Crystal	Space group	Functional	Remark	Voigt–Reuss–Hill shear modulus [GPa]	Isotropic Young's modulus in the Voigt–Reuss–Hill (VRH) scheme [GPa]	c11 [GPa]	c12 [GPa]	c13 [GPa]	c33 [GPa]
zirconium silicon telluride (ZrSiTe)	P4/nmm	PET-MAD-S 1.6 (machine-learned potential)	doubtful: it relaxed to a cell whose proportions differ from the given one's by over 8%	27.69	64.82	143.1	36.50	16.04	16.68